Simulation summary

NaAlTe2 (I-42d) by r²SCAN+rVV10 -> formation energy from the elements -0.81 eV per atom
Y27SbN26 (Fm-3m) by hybrid DFT (HSE06) -> net magnetization 0.00 μB/atom
Ti2Si2O7 (C2/m) by r²SCAN+U -> theoretical min. direct gap 2.08 eV
(011) Ca3Cu4 surface (Cmcm) by DFT (r2SCAN) -> E_surf 0.79 J m-2